Within HSE06, CuGaSnSe4 [#82] is found to have a calculated band gap of 1.6 eV. Measurements on CuGaSnSe4 (tetragonal) find a band gap of 1.42 eV. Cs5Bi2Sb2 [C2/m] was studied in G0W0 from r²SCAN, where its hot-electron lifetime at 2 eV (G0W0) equals 2.8 fs, its single-shot GW inelastic MFP of excited electrons at 2 eV equals 0.75 nm, its single-shot GW inelastic MFP of excited electrons at 5 eV equals 0.6 nm, its G0W0 hole lifetime at 2 eV equals 1.1 fs and its hole λ_inel (2 eV, G₀W₀) equals 0.1 nm. Within HSE06, SrZrO3 [#62] (temperature: 600) is found to have a c-axis κl at T = 600 K obtained by solving the BTE at the HSE06 level of 2.22 W/m-K. Within PBE0, of the electrons alone, at long wavelengths, TlBiF4 [#11] is found to have an optical anisotropy Δn of 0.141 and a refraction index of 1.811.